Ge4SiC (I-4m2), Al_Ge (next to 2 C and 2 Ge), 1 out of 20; OFR2 (remark: doubtful: it includes the strain energy of another functional's geometry); substitution energy: -0.61 eV
cubic AlLaO3; hybrid DFT (HSE06); computed band gap: 4.89 eV [measured: AlLaO3 (perovskite, R-3c): band gap = 5.6 eV]
GaAlPtRh2IrMn2 (I212121); DFT (r2SCAN) (remark: doubtful: it includes the strain energy of another functional's geometry); formation energy: -0.76 eV per atom
(100)-oriented InRh2Pu2 surface (P4/mbm), d_slab = 11.1 Å; DFT (PBEsol); surface energy: 1.52 J/m²
CsRbIn2O2 (Cm), (010) surface, 3.6 Å film; HSE03+SOC (remark: doubtful: the cells may differ in a second way, such as a distortion that only some of them made, so their differences needn't come from the stated change); computed smallest direct gap: 2.112 eV
Cd6SSeTe4 (P3m1), Sb_Te (site 3 of 4), 1 out of 12; hybrid DFT (HSE06); computed gap between filled and empty levels: 0.000 eV
V8Ti3Zr (P3m1), Cr_V (site 1 of 4), 1 out of 24; DFT (PBEsol); density of states within about 0.4 eV of the Fermi level: 1.657 states/eV per atom
NiRh3Ca2 (R-3m), neutral H_i, 24-atom cell, chemical potentials of the pure elements; hybrid DFT (HSE06) (remark: doubtful: it includes the strain energy of another functional's geometry); formation energy: -0.38 eV